{"compound": "ditantalum nitride", "space_group": "#164", "system": "isolated [2-1-10] nanowire with a diameter of 0.58 nm, made, 6 atoms/cell, cell formula Ta4N2, 300 K, I ∥ wire axis", "method": "RPBE on rescaled r2SCAN geometries", "remark": "not checked against measurements", "Sharvin conductance at a Fermi-level offset of -0.2 eV [G₀]": 3.65, "Sharvin conductance at a Fermi-level offset of -0.1 eV [G₀]": 3.99, "Sharvin conductance at a Fermi-level offset of +0.1 eV [G₀]": 5.49, "Sharvin conductance at a Fermi-level offset of +0.2 eV [G₀]": 6.51}
{"compound": "Nb", "space_group": "Im-3m", "system": "free-standing 0.46 nm diameter [100] nanowire, 3 atoms per repeat, 300 K, current along the wire", "method": "RPBE on rescaled r2SCAN geometries", "remark": "not checked against measurements; functionals differ widely on its moments", "Sharvin conductance at a Fermi-level offset of -0.2 eV [G₀]": 3.97, "Sharvin conductance at a Fermi-level offset of -0.1 eV [G₀]": 3.99, "Sharvin conductance at a Fermi-level offset of +0.1 eV [G₀]": 2.99, "Sharvin conductance at a Fermi-level offset of +0.2 eV [G₀]": 2.42}
{"compound": "intermetallic Cu2Al3", "space_group": "#164", "system": "isolated [0001] nanowire with a diameter of 0.61 nm, made, 10 atoms/cell, cell formula Al6Cu4, 300 K, I ∥ wire axis", "method": "r2SCAN meta-GGA", "remark": "not checked against measurements; partly reconstructed from the ideal cut", "Sharvin conductance at a Fermi-level offset of -0.2 eV [G₀]": 3.32, "Sharvin conductance at a Fermi-level offset of -0.1 eV [G₀]": 0.581, "Sharvin conductance at a Fermi-level offset of +0.1 eV [G₀]": 0.311, "Sharvin conductance at a Fermi-level offset of +0.2 eV [G₀]": 2.48}
{"compound": "intermetallic Os2Al3", "space_group": "#139", "system": "isolated [110] nanowire with a diameter of 0.44 nm, made, 5 atoms/cell, cell formula Al3Os2, 300 K, I ∥ wire axis", "method": "RPBE on rescaled r2SCAN geometries", "remark": "not checked against measurements; partly reconstructed from the ideal cut", "ballistic conductance G_b [G₀]": 1.65, "area-specific ballistic conductance G_bal/A [×10¹⁵ S/m²]": 0.805, "(G_bal/A)/(G_bal/A)_bulk": 1.44, "σ/σ_bulk in the constant relaxation time approximation with τ = τ_bulk": 1.58, "ratio of majority-spin to total ballistic conductance [%]": 63}
{"compound": "palladium monosilicide", "space_group": "#62", "system": "isolated [001] nanowire with a diameter of 0.86 nm, made, 24 atoms/cell, cell formula Pd12Si12, 300 K, I ∥ wire axis", "method": "PBEsol on rescaled r2SCAN geometries", "remark": "not checked against measurements; partly reconstructed from the ideal cut", "ballistic conductance G_b [G₀]": 2.11, "area-specific ballistic conductance G_bal/A [×10¹⁵ S/m²]": 0.286, "(G_bal/A)/(G_bal/A)_bulk": 0.617, "σ/σ_bulk in the constant relaxation time approximation with τ = τ_bulk": 0.294}
{"compound": "intermetallic Al3Hf", "space_group": "#139", "system": "isolated [100] nanowire with a diameter of 1.05 nm, made, tI8 D0₂₂ lattice, 20 atoms per period, as Al15Hf5, at 300 K, current parallel to the wire", "method": "r2SCAN meta-GGA", "remark": "not checked against measurements; partly reconstructed from the ideal cut", "Sharvin conductance at a Fermi-level offset of -0.2 eV [G₀]": 6.03, "Sharvin conductance at a Fermi-level offset of -0.1 eV [G₀]": 6.71, "Sharvin conductance at a Fermi-level offset of +0.1 eV [G₀]": 6.45, "Sharvin conductance at a Fermi-level offset of +0.2 eV [G₀]": 6.00}
{"compound": "diplatinum silicide", "space_group": "#139", "system": "isolated [100] nanowire with a diameter of 0.45 nm, made, 4 atoms/cell, cell formula Pt2Si2, 300 K, I ∥ wire axis", "method": "PBEsol on rescaled r2SCAN geometries", "remark": "not checked against measurements", "ballistic conductance G_b [G₀]": 1.47, "area-specific ballistic conductance G_bal/A [×10¹⁵ S/m²]": 0.732, "(G_bal/A)/(G_bal/A)_bulk": 1.46, "σ/σ_bulk in the constant relaxation time approximation with τ = τ_bulk": 0.578}
{"compound": "vanadium disilicide", "space_group": "#180", "system": "isolated [0001] nanowire with a diameter of 0.82 nm, made, 27 atoms/cell, cell formula V9Si18, 300 K, I ∥ wire axis", "method": "PBEsol on rescaled r2SCAN geometries", "remark": "not checked against measurements; another spin state competes", "Sharvin conductance at a Fermi-level offset of -0.2 eV [G₀]": 2.06, "Sharvin conductance at a Fermi-level offset of -0.1 eV [G₀]": 1.67, "Sharvin conductance at a Fermi-level offset of +0.1 eV [G₀]": 1.49, "Sharvin conductance at a Fermi-level offset of +0.2 eV [G₀]": 2.62}
{"compound": "ditantalum silicide", "space_group": "#140", "system": "isolated [001] nanowire with a diameter of 0.49 nm, made, 6 atoms/cell, cell formula Ta4Si2, 300 K, I ∥ wire axis", "method": "PBEsol + non-self-consistent spin-orbit coupling on rescaled r2SCAN geometries", "remark": "not checked against measurements; very sensitive to the Fermi level; run without spin, though it may be magnetic", "ballistic conductance G_b [G₀]": 1.09, "area-specific ballistic conductance G_bal/A [×10¹⁵ S/m²]": 0.449, "(G_bal/A)/(G_bal/A)_bulk": 1.39, "σ/σ_bulk in the constant relaxation time approximation with τ = τ_bulk": 0.750}
{"compound": "intermetallic Al2Sc", "space_group": "#227", "system": "isolated [110] nanowire with a diameter of 0.95 nm, made, 21 atoms/cell, cell formula Al14Sc7, 300 K, I ∥ wire axis", "method": "r2SCAN meta-GGA", "remark": "not checked against measurements; magnetic here, unlike the bulk, perhaps spuriously; another spin state competes", "Sharvin conductance at a Fermi-level offset of -0.2 eV [G₀]": 2.95, "Sharvin conductance at a Fermi-level offset of -0.1 eV [G₀]": 2.86, "Sharvin conductance at a Fermi-level offset of +0.1 eV [G₀]": 2.33, "Sharvin conductance at a Fermi-level offset of +0.2 eV [G₀]": 2.98}
{"compound": "rhenium", "space_group": "#194", "system": "isolated [10-10] nanowire with a diameter of 0.56 nm, made, longitudinal transport at 300 K, 8 atoms per period", "method": "RPBE on rescaled r2SCAN geometries", "remark": "not checked against measurements", "ballistic conductance G_b [G₀]": 3.96, "area-specific ballistic conductance G_bal/A [×10¹⁵ S/m²]": 1.23, "(G_bal/A)/(G_bal/A)_bulk": 1.11, "σ/σ_bulk in the constant relaxation time approximation with τ = τ_bulk": 0.670}